{"formula": "non-crystalline In–Ga–Zn oxide with [In]:[Ga]:[Zn] = 4:1:1", "case": "O atom (bonded to 4 In at 2.07 to 2.41 Å), defect-free, melt-quenched sample 7", "xc": "LAK on r2SCAN geometries", "remark": "such values missed their lab check; a learned potential made the glass", "¹⁷O quadrupole coupling C_Q (eQV_zz/h) [MHz]": 2.22}
{"formula": "reactant complex of the gas-phase ligand exchange Sc(Me-amd)Cp2 + AlCl3 → Sc(Me-amd)CpCl + AlCpCl2", "case": "singlet; Me-amd: N,N'-dimethylacetamidinate", "xc": "ωB97X-D3(BJ)", "S − S(separated reactants) at 298 K and 1 bar [J/(mol K)]": -223.2, "nitrogen–aluminum interatomic distance for the additional bond joining the reactants [Å]": 1.86, "MBO(N–Al) for the additional bond between reactants 1 and 2": 0.85, "Hirshfeld charge of the first reactant fragment [e]": 0.19}
{"formula": "polar orthorhombic (Pca21) Hf0.5Zr0.5O2 with Ba on 6.25% of the cation sites and W on 6.25% of the cation sites", "case": "stress-free, one quasi-random Hf14Zr14Ba2W2O64 cell, uniform polarization reversal with the polar and spacer layers swapping roles", "xc": "DFT-r2SCAN", "remark": "not checked against measurements", "energy difference between the reversed and initial states at fixed dopant positions [meV per formula unit]": -7.5, "½ΔP on switching, c-axis component [μC/cm2]": 44.8}
{"formula": "Q³ α-cristobalite SiO2(101) surface (4.9 SiOH nm⁻²)", "case": "band of the Si-O stretch of OH bonded to Hf and Si (one mode per cell) at the reacting site after the step O-HfBr3* + H2S → O-HfBr2(SH)* + HBr (earlier: HfBr4 binds at O-H and loses Br as HBr), lateral cell size 1.6 nm²", "xc": "r2SCAN+rVV10", "remark": "not checked against measurements; the product may have lower forms", "infrared intensity I⊥ (per cell, field perpendicular to the surface plane) [km/mol]": 62}